## tetragonal GeTiY (P4/nmm, no. 129), neutral vacancy on the Y sublattice, 24-atom supercell
r2SCAN results
DOS near EF (about ±0.4 eV): 0.970 states/eV per atom